NbLiCs2S4 (space group P-1); r2SCAN+rVV10; bulk-to-shear modulus ratio 2.17; vl 3.10 km s⁻¹; speed of sound (transverse waves) 1.66 km s⁻¹; average sound speed v_avg 1.85 km s⁻¹; T_Debye 177 K; κ_min 0.37 W/m-K
Cs3OAt (space group P6_3/mmc); r2SCAN+rVV10; bulk-to-shear modulus ratio 1.67; vl 2.03 km s⁻¹; speed of sound (transverse waves) 1.17 km s⁻¹; average sound speed v_avg 1.30 km s⁻¹; T_Debye 113 K; κ_min 0.21 W/m-K